Calculated properties

monoclinic zirconium oxide (P21/c, No. 14), H_{i}–H_{i} pair, charge -1, spin 1/2, about C1 symmetry, nucleus: Zr with 7 O at 2.11 to 2.29 Å and 1 H at 2.40 Å, with the most spin by r²SCAN on HSE06 geometries (remark: this charge is never the stable one) → atomic spin population (Voronoi partitioning) 0.347 electrons
the reaction AlHCl2* → AlCl2* + H* on Al/Co-terminated CoAl(110) by optB88-vdW//rev-vdW-DF2 (remark: the same calculation in rev-vdW-DF2 missed its lab check) → forward activation barrier from the adsorbed reactant 0.04 eV, transition-state energy relative to the gas-phase reactant -2.63 eV
molecule of O2 occupying an interstice of an amorphous InGaZnO4 network quenched at 3 kelvin per picosecond, next to a void, where at charge 0 it settles as molecular O2 in the triplet state, both O atoms lacking bonds to metal cations by HSE06 (remark: a learned potential made the glass; not checked against measurements, and a related check on crystals missed; one site in one model; includes a lasting rearrangement of the glass) → trap depth Ec − Et (0/-2) 0.26 eV, trap depth Ec − Et (0/-1) 0.38 eV, trap depth Ec − Et (-1/-2) 0.13 eV
4H-carborundum, Ir_{C} defect, 4H, C(k) site, q = +1, defect concentration 1×10²⁰ cm⁻³, free-carrier scattering neglected, directionally averaged by r²SCAN + T-matrix and Boltzmann transport (remark: this method missed its lab check on dopants that give free carriers; the defect's scattering is probably a little low) → loss of lattice thermal conductivity (LTC) at 300 K 69 %, defect-induced thermal resistivity at 300 K 5.1 m K/kW
low quartz (silicon dioxide), As_{Si}–H_{i} pair, spin state with total moment 1 μB for defect charge +1 and 0 μB for defect charge 0, metastable form of the defect at charge 0 by DD-r²SCAN + one-dimensional multiphonon theory with HSE06 coupling (remark: one charge is never the lowest (negative U); depends on where the coupling is taken; such values missed their lab check badly, and real capture can be far faster) → hole trapping cross-section at 300 K, direct multiphonon mechanism, trap charge 0 before capture 3.7e-22 cm²
Pd single atom on pristine 1T-phase PtS2 monolayer, free-standing by RPBE on r²SCAN+rVV10 geometries (remark: not checked against measurements) → barrier to cross the sheet from its landing position 3.71 eV
N2H4(ad) → 2 NH2(ad) on Ir(111) (NH precoverage: 3.9 nm⁻²), A = 1.03 nm² by RPBE//rev-vdW-DF2 (remark: not checked against measurements; the layer has a lower arrangement that the search missed; the search may have missed a lower arrangement of the layer) → reaction energy for separately adsorbed reactants and products -0.57 eV
amorphous In-Ga-Zn oxide (In:Ga:Zn = 1:3:6), Zn atom (bonded to 3 O; to 4 O without the defect; 1.87 Å from the defect) at an O vacancy (charge 0; the missing O was bonded to 1 In, 1 Ga and 2 Zn; nearest metals Ga at 1.7 Å, Zn at 1.7 Å, Zn at 1.9 Å, In at 2.8 Å and Ga at 3.5 Å) by r2SCAN (remark: such values missed their lab check; a learned potential made the glass) → electric quadrupole interaction constant C_Q(⁶⁷Zn) 25.9 MHz, electric-field-gradient (EFG) asymmetry η 0.47
hafnium zirconate (Pc, No. 7), O_{i} defect, ferroelectric orthorhombic phase with alternating (001) planes of Hf and Zr, q = -1, S = 1/2, near-C1 symmetry by PBEsol on HSE06 geometries (remark: this charge is never the stable one) → total hafnium spin population 0.02 electrons, total oxygen spin population 0.99 electrons, total zirconium spin population -0.01 electrons
titanium (P63/mmc, No. 194), diffusion of interstitial Si by r2SCAN → transition-state silicon magnetic moment 0.0 μ_B, relaxation volume at the saddle point 15.4 Å³, closest Si-Ti contact in the saddle-point configuration 2.41 angstrom
gallium(III) nitride, O_{N}–V_{Ga} pair, charge +1, spin 3/2, about Cs symmetry, nucleus: Ga with 4 N at 1.93 to 1.94 Å, 1.94 Å from the atom with the most spin, mean of 2 alike by PBEsol on HSE06 geometries (remark: a state with opposed spins is lower; the ground state is unsure; the isotropic part lacks core polarization) → A_iso(⁶⁹Ga) -29.4 MHz, axial hyperfine coupling constant b of ⁶⁹Ga (with A∥ = a + 2b) 1.07 MHz
reaction Ni(CH2CHCH2)(Cp)* → Ni(cyclo[CCHCHCHCH])(CH2CHCH2)* + H* on Al/Ni-terminated NiAl(110) precovered with 3.2 I per nm², A = 0.94 nm² by RPBE//rev-vdW-DF2 (remark: the reactant is unbound in this method, so this means little) → forward activation barrier from the adsorbed reactant 1.42 eV
CoO(EtCp) adsorbed on Co(0001) by rev-vdW-DF2 → shortest Co-Co bond length at the adsorbate/surface interface 2.39 angstrom, minimum bond length from adsorbed-species oxygen to surface cobalt 1.90 angstrom, longest C-C bond length in the adsorbate 1.53 angstrom, maximum Co–C bond distance in the adsorbate 2.08 angstrom, internal Co-O bond length of the adsorbate 1.82 angstrom
gas-phase dissociative ionization e⁻ + Ru(allyl)Cl(CO)3 → RuCl(CO)3 + allyl⁺ + 2 e⁻ by B2GP-PLYP-D3(BJ)//ωB97X-D3(BJ) (remark: not checked against measurements) → thermochemical threshold at 0 K 10.87 eV
trifluoroacetylacetone (enol) adsorbed on bare RuAl(110), coverage 1.00 per nm², intact by vdW-DF2 → min. d(C–Ru), adsorbate C to surface Ru 2.20 angstrom
SiO2 on Si0.75Ge0.25(001) strained to Si, Si dangling bond (backed by two Si and one Ge, a model of the Pb1 centre) near the interface, 1.0 Å into the Si0.75Ge0.25 from interface 1, total charge 0, reaction: Si-H + H′2 → Si-H′ + HH′ by r²SCAN+rVV10 (remark: one path at one site in one model; the same calculation in HSE06 missed its lab check) → activation barrier in the forward direction 2.52 eV, backward barrier 2.66 eV, energy difference between final and initial states, E_f − Ei -0.14 eV
gaseous MoMe(CO)2⁺, triplet, cation of: dicarbonyl(methyl)molybdenum by ωB97M-V//ωB97X-D3(BJ) → Eel(quintet) − Eel(triplet) 0.23 eV
trisilicon tetranitride (P63/m, No. 176), β-Si3N4 structure, uniaxial compression along [2-1-10], all other stress components relaxed by r2SCAN (remark: the structure may change to another form before the highest stress) → ΔV/V0 at a compressive strain of 16% -7.9 %, ΔV/V0 at a compressive strain of 16.2% -8.2 %, ΔV/V0 at a compressive strain of 16.5% -8.2 %, ΔV/V0 at a compressive strain of 17% -8.4 %, ΔV/V0 at a compressive strain of 17.5% -8.5 %, ΔV/V0 at a compressive strain of 18% -8.8 %
polar Pca2₁ ZrO2 with cation-site fractions of 3.12% Ca and 6.25% Ta, zero stress, one Zr29Ta2CaO64 special quasirandom structure (SQS) by PBEsol (remark: not checked against measurements) → arithmetic mean of the Voigt and Reuss bulk moduli 203 GPa, polycrystalline shear modulus in the Hill approximation 102 GPa
CH2CHCO adsorbed on the Rh(111) surface by rev-vdW-DF2 (remark: this method missed its lab check) → formation energy (gas-phase references: CH4, H2O, H2) 2.73 eV
wurtzite GaN alloyed with Zn and Si at 16.7% and 16.7% of the cation sites, respectively, (0001) thin film under 0% biaxial strain, one quasirandom Ga32Zn8Si8N48 supercell by r²SCAN+rVV10 (remark: not checked against measurements) → stiffened longitudinal acoustic velocity along c 8.35 km/s
elemental silicon, Al_{Si}–Cr_{i} pair, charge +1, spin 2, about Cs symmetry, nucleus: Al with 4 Si at 2.36 to 2.55 Å and 1 Cr at 2.48 Å, part of the defect, 2.48 Å from the atom with the most spin by r²SCAN on HSE06 geometries → ²⁷Al CQ -16.8 MHz, atomic spin population (Voronoi partitioning) 0.006 electrons
reaction Ru(EtCp)2* + O* → Ru(cyclo[C(CHCH3)CHCHCHCH])(EtCp)* + OH* on Ru(0001) precovered with 5.0 O per nm², A = 1.59 nm² by harmonic transition-state theory on r²SCAN+rVV10//rev-vdW-DF2 (remark: the same calculation in rev-vdW-DF2 missed its lab check on clean surfaces' barriers; no saddle, and the path may rise further; may be too fast, as any rise to the separated fragments isn't counted) → log10 of the forward rate constant in site⁻¹ s⁻¹ at 200 °C and unit coverages -1.8, log10 of the forward rate constant in site⁻¹ s⁻¹ at 300 °C and unit coverages 0.8, log10 of the forward rate constant in site⁻¹ s⁻¹ at 400 °C and unit coverages 2.6
an extra La atom in organosilicate glass (SiCOH) with one methyl group to each Si, charge +2, Fermi level at mid-gap, mean over cells' lowest sites by DD-PBE0 on r²SCAN geometries (remark: not checked against measurements; the glass is a bond-switching model) → solution energy relative to an isolated La atom -3.69 eV
gas-phase reaction ZnMe2(thf) → ZnMe2 + THF, thf: tetrahydrofuran by CCSD(T)//PBE0-D3(BJ) (remark: not checked against measurements) → ΔH_diss(298 K) of the bond 34.0 kJ/mol
zinc-blende SiGe, Pt_{Si} defect, ordered alloy, total magnetic moment 2 μB for q = 0 and 1 μB for q = -1 by HSE06 (remark: the same atoms are lower as another defect; the spin is unsure; such barriers missed their lab check, and real ones can be far lower) → ΔEb for e⁻ capture (Marcus), initial charge state 0 0.10 eV, nonradiative hole capture barrier in the Marcus approximation, charge state -1 before capture 0.35 eV
gas-phase oxidative addition MoCp(CO)(NO) + NH3 → MoH(NH2)Cp(CO)(NO) by PW6B95-D3(BJ)//ωB97X-D3(BJ) (ωB97X-V for some structures) (remark: the same calculation in ωB97M-V missed its lab check on transition metals' reaction enthalpies) → H(products) − H(reactants) at 298 K -40.6 kJ/mol
amorphous HfO2 with 6.7 OH per nm², surface Hf atom (bonded to 6 O, and to N of the adsorbate; 3.0 Å below the adsorbate-free surface's top heavy atom) beside reacted Hf(NMe2)4 (turned into C8H25HfN4 (with H from the slab, on Hf and O)), coverage 0.84 per nm² by r²SCAN ΔSCF on r²SCAN+rVV10 geometries (remark: its lab check passed, but had no case like this; one small patch, and a learned potential made the glass; other products may be lower; less sure for a transition metal in a compound) → ΔBE(Hf 4f7/2) vs. the substrate peak 0.47 eV, initial-state part of BE(Hf 4f7/2) − BE(substrate Hf 4f7/2) 0.52 eV, final-state (screening) contribution to the Hf 4f7/2 binding energy shift from the substrate line -0.05 eV
reaction Al(CH3CH(CH2)CH3)2(N(CH3)2)* → Al(CH3CH(CH2)CH3)(N(CH3)2)* + CH3CH(CH2)CH3* on Al/Sc-terminated Al3Sc(111) by r²SCAN+rVV10//rev-vdW-DF2 (remark: this method puts whole depositions too far uphill) → reaction energy for separately adsorbed reactants and products -0.19 eV
the reaction Ir(EtCp)(cod)* → Ir(cyclo[C(CHCH3)CHCHCHCH])(cod)* + H* on Si-terminated IrSi(011) (axes b < a < c), cod: 1,5-cyclooctadiene by optB88-vdW//rev-vdW-DF2 (remark: this method puts whole depositions too far uphill) → reaction energy for separately adsorbed reactants and products -0.88 eV
amorphous organosilica (SiCOH) with a quarter of its siloxane linkages replaced by Si-CH2-Si (represented by Si32C16O48H32), reaction Si-C + H2O → Si-OH + H-C of one molecule with one Si-C bond, reaction product from one 1.86 Å bond picked for low TS energy, with 3 O and 1 C on the attacked Si and 2 H and 2 Si on the leaving C, whose other bonds made 110°, 110° and 112° with the reacting bond by r²SCAN+rVV10 (remark: the glass is a bond-switching model) → distance of the departing carbon atom from the attacked silicon atom 3.80 angstrom, separation between the Si under attack and the incoming molecule's O 1.62 angstrom, distance of the transferred hydrogen atom from the molecule's oxygen atom 2.31 angstrom, distance between the leaving C and the transferred H 1.09 angstrom
P on Se's site in free-standing monolayer GeSe (puckered) by r²SCAN+rVV10 + SOC (remark: such values missed their lab check) → acceptor ionization energy (0/-1) 0.52 eV, trap depth Ec − Et (0/-1) 1.04 eV, ε(0/-1) vs. vacuum -4.45 eV